scandium-doped Hf0.5Zr0.5O2 in the polar Pca2_1 phase, Sc on 12.5% of cation sites with compensating V_O on 3.12% of O sites, (001) film, 0% epitaxial strain, one Hf14Zr14Sc4O62 SQS supercell by r2SCAN+rVV10 → mean net Bader charge of Sc 2.12 e, mean net Bader charge of Hf 2.72 e, mean net Bader charge of Zr 2.68 e, mean net Bader charge of O -1.36 e
tetragonal P42/nmc ZrO2 with Sc and V substituting 9.38% and 9.38% of the cations, respectively, zero pressure, one Zr26Sc3V3O64 SQS by r2SCAN+rVV10 → mean net Bader charge of Sc 2.14 e, mean net Bader charge of Zr 2.69 e, mean net Bader charge of V 2.32 e, mean net Bader charge of O -1.30 e